Calculated properties

* CaYPt4In2 (P-6m2, No. 187): DFT (r2SCAN) lattice constant a 4.551 Å, lattice constant c 9.043 Å, density 11.66 g/cm³, mean distance to the nearest neighbour 2.808 Å
* HfNbPd (P4/nmm): DFT (r2SCAN) lattice constant a 3.415 Å, lattice constant c 9.317 Å, density 11.55 g/cm³, mean distance to the nearest neighbour 2.757 Å, mean distance from Pd to its 14 nearest neighbours 3.030 Å
* AuInTe2 (P1, No. 1), -0.8% biaxial strain in the (001) plane: DFT (r2SCAN) lattice constant a 4.660 Å, lattice constant b 7.372 Å, lattice constant c 7.635 Å, density 7.297 g/cm³, mean distance to the nearest neighbour 2.687 Å, shortest distance from In to its first shell of neighbours 2.812 Å
* γ-TiAl (P4/mmm), -2% uniaxial strain along [001]: DFT (r2SCAN) lattice constant a 2.833 Å, lattice constant c 3.973 Å, density 3.898 g/cm³, mean distance to the nearest neighbour 2.821 Å, shortest distance from Al to its first shell of neighbours 2.821 Å, longest distance from Al to its first shell of neighbours 2.833 Å [experimental value: TiAl (tetragonal P4/mmm): a = 2.826, c = 4.074 Å (phase in multiphase Dy-doped Ti-Al alloy, XRD Rietveld refinement); unstrained TiAl (γ, tetragonal, P4/mmm): density = 3.84 g/cm³]